Calculated properties

nickel(II) oxide (NiO) (space group Fm-3m), (0 0 1) face, thickness t = 4.2 Å / RPBE (remark: not the ground state) / net magnetic moment 0.92 μB per atom
Al2GaAsP2 (space group Imm2) / r2SCAN / bulk modulus 85 GPa
InAlSc4N6 (0 1 0) (space group C2/m), thickness t = 4.7 Å / LDA (remark: doubtful: it includes the strain energy of another functional's geometry) / surface energy 3.28 J/m²
lead metagermanate (PbGeO3) (space group C2/m), (0 0 1) face, thickness t = 13.4 Å / HSE06@PBE / theoretical band gap 2.26 eV [experiment: PbGeO3 (phase not stated): optical gap = 3.94 eV (powder, nanostructure, flower-like microstructures of nanorods 100-300 nm wide, optical absorption edge)]
ordered In0.5Al0.5N (0 1 0) (space group Pmc21), thickness t = 11.5 Å / PBE / electron affinity 4.11 eV
tantalum diselenide (TaSe2) (space group P63/mmc), two-dimensional crystal, layer count 3 / PBE+D3(BJ) / density of states at the Fermi level 0.911 states/eV per atom
Janus SnSSe, two-dimensional crystal, layer count 3 / PBEsol+D3(BJ)+SOC / theoretical smallest direct gap 0.981 eV
LiSbSe2 (0 1 0) (space group Cm), thickness t = 11.4 Å / PBEsol / electron affinity 4.41 eV